First-principles data

formula & space group & case & theory & remark & result \\
\hline
orthorhombic InLiSSe & I2$_1$2$_1$2$_1$, #24 & - & DFT (r2SCAN) & - & length of lattice vector a 5.784 angstrom; b 5.907 angstrom; c lattice constant 11.47 angstrom; density 3.946 g/cm3; mean nearest-neighbour distance 2.484 angstrom; shortest Se nearest-neighbour distance 2.551 angstrom \\
tetragonal AlLuOY$_2$ & P4/mmm, #123 & - & optB86b-vdW & - & density of states within about 0.2 eV of the Fermi energy 0.597 states/eV per atom \\
monoclinic H$_2$SSe$_3$Y$_2$ & Pm, #6 & - & r2SCAN+D3(BJ) & - & conduction-band effective mass 1.16 m0 \\
tetragonal AsSc$_2$Se & P4/mmm, #123 & - & hybrid DFT (HSE06) & doubtful: it includes the strain energy of another functional's geometry & heat of formation -1.7 eV per atom \\
orthorhombic Mg$_2$S$_3$TeZn$_2$ & Amm2, #38 & - & PBE0+SOC & - & B$_0$ 58 GPa \\
Mo4WRu3 & P4/mmm & - & DFT-PBEsol & - & calculated VBM–CBM gap 0.0 eV \\
cubic ordered Mg$_{0.75}$Cd$_{0.25}$S & P$\bar{4}$3m, #215 & [001] axis strained uniaxially by -1.5% & DFT (r2SCAN) & without LO-TO splitting & highest phonon wavenumber at q = 0 (without LO–TO splitting) 346 cm-1 \\
orthorhombic AlZn$_2$ & Cmcm, #63 & - & SevenNet-l3i5 (machine-learned potential) & doubtful: it relaxed to a cell whose proportions differ from the given one's by over 8% & highest Γ-point phonon frequency of the simulation cell 259.2 cm-1 \\
MnP-type GePt & Pnma, #62 & -0.75% (100) biaxial strain & DFT-PBEsol & - & density of states within about 0.2 eV of the Fermi energy 0.237 states/eV per atom; strain energy 1.106 meV per atom; half-trace of the in-plane stress tensor (compression negative) -1.523 GPa \\
orthorhombic Nb$_2$Pd$_3$Pt$_3$ & C222, #21 & - & PET-MAD-S 1.6 (machine-learned potential) & - & arithmetic mean of the Voigt and Reuss shear moduli 80.11 GPa; VRH-averaged elastic modulus E 211.9 GPa; highest Γ-point phonon frequency of the simulation cell 207.7 cm-1; excess enthalpy over a mechanical mixture of I4/mmm NbPd$_3$ and I4/mmm NbPt$_3$ -1.912 meV per atom; ν$_H$ 0.323; v$_L$ (polycrystal) 4.581 km s⁻¹ \\
monoclinic Cl$_2$HgI$_2$Pb$_2$ & Cm, #8 & - & SOGGA11 & - & calculated VBM–CBM gap 1.9 eV \\
monoclinic I$_2$O$_2$Pb$_2$Zn & C2/m, #12 & - & r2SCAN+rVV10 & without LO-TO splitting & highest phonon wavenumber at q = 0 (without LO–TO splitting) 543 cm-1 \\
tetragonal GeInZn$_5$ & P4/mmm, #123 & in the Au$_5$InGe lattice & DFT (r2SCAN) & doubtful & density of states within about 0.2 eV of the Fermi energy 0.260 states/eV per atom \\
NbRuSi & P-6m2 & on the lattice of NbRuGe & DFT (r2SCAN) & - & mean nearest-neighbour distance 2.598 angstrom; mean distance between the silicon site and the 3 closest atoms 2.465 angstrom \\
tetragonal CoNiSi$_2$Zr & I$\bar{4}$m2, #119 & [001] axis strained uniaxially by +2% & DFT (r2SCAN) & - & volume 14 Å³ per atom \\
tetragonal Hf$_5$Ni$_3$ & P4/mmm, #123 & - & DFT (r2SCAN) & - & volume 17 Å³ per atom \\